GeH3Cl (chlorogermane) (Cmc21), external pressure of 1 GPa by r2SCAN+D3(BJ) (remark: doubtful) -> hole eff. mass (directional harmonic avg.) 1.193 m_0
MoWO6 (P4mm), -1.6% axial strain in the [110] direction by DFT-PBEsol (remark: doubtful: two programs disagree under PBEsol) -> hole eff. mass (directional harmonic avg.) 3.033 m_0, energy relative to the unstrained structure 5.183 meV atom⁻¹
Y3TaO7 (Cmcm) by r2SCAN-L -> hole eff. mass (directional harmonic avg.) 1.804 m_0
Hf2ZrSiO8 (Pm) by DFT-PBEsol (remark: doubtful) -> hole eff. mass (directional harmonic avg.) 2.935 m_0
scheelite strontium tungstate (I41/a), [110] axis strained by +3%, remaining dimensions unchanged by mBJ -> hole eff. mass (directional harmonic avg.) 3.323 m_0
C10H8Cl2CuI2N2 (P-1) by DFT-r2SCAN -> hole eff. mass (directional harmonic avg.) 1.934 m_0, maximum site-projected spin moment 0.597 Bohr magnetons
C5N4 (R3c), external pressure of 3 GPa by rev-vdW-DF2 (remark: doubtful) -> hole eff. mass (directional harmonic avg.) 2.447 m_0
BaGa2B2Se7 (R32) by DFT-PBEsol (remark: doubtful) -> hole eff. mass (directional harmonic avg.) 2.579 m_0
LiFeBr2I2 (C2), +1.5% biaxial strain in the (001) plane, other dimensions held by DFT-r2SCAN (remark: doubtful) -> hole eff. mass (directional harmonic avg.) 2.164 m_0
C4H5ClN2O4 (P21/c), external pressure of 1.5 GPa by HSE06+D3 (remark: doubtful) -> hole eff. mass (directional harmonic avg.) 6.864 m_0
AgC2N3 (silver dicyanamide) (Pnma), under biaxial strain of +3% in the (001) plane, other dimensions fixed by DFT-PBEsol (remark: doubtful) -> hole eff. mass (directional harmonic avg.) 1.155 m_0
Mg4WTe3O16 (C2), -1% biaxial strain in the (001) plane by DFT-PBEsol (remark: doubtful) -> hole eff. mass (directional harmonic avg.) 7.468 m_0
PNO (I212121) by r2SCAN-L -> hole eff. mass (directional harmonic avg.) 2.125 m_0
Cd5HgSTe5 (Pmm2) by MVS -> hole eff. mass (directional harmonic avg.) 0.350 m_0
C10HgMn2O10 (P-1), external pressure of 3 GPa by rVV10 -> hole eff. mass (directional harmonic avg.) 3.147 m_0
Ag2AlInSTe3 (P1) by DFT-PBEsol -> hole eff. mass (directional harmonic avg.) 0.206 m_0
C18H10I2N2 (P21/c) by MVS -> hole eff. mass (directional harmonic avg.) 2.439 m_0
SrTa2O6 (strontium metatantalate) (P4/mmm), +2% (001) biaxial strain by rVV10 (remark: doubtful) -> hole eff. mass (directional harmonic avg.) 1.523 m_0
C9H9ClO3 (P21) by DFT (LDA) -> hole eff. mass (directional harmonic avg.) 2.677 m_0
2H-YCuO2 (P63/mmc) by DFT-PBEsol (remark: doubtful) -> hole eff. mass (directional harmonic avg.) 1.620 m_0
Pb4MnSe2Te3 (I4mm) by DFT-r2SCAN (remark: not the ground state; doubtful) -> hole eff. mass (directional harmonic avg.) 0.343 m_0
C3H6O (P21/c), at 1.5 GPa by r2SCAN+D3(BJ) -> hole eff. mass (directional harmonic avg.) 5.019 m_0
6H-silicon carbide (P63mc) by HLE17 -> hole eff. mass (directional harmonic avg.) 0.623 m_0, median energy of optical excitations 8.158 eV; vs lab value: hole mass = 1 m_e (6H, single overall value)
BeHgGe2P4 (I-4) by DFT-PBEsol -> hole eff. mass (directional harmonic avg.) 0.191 m_0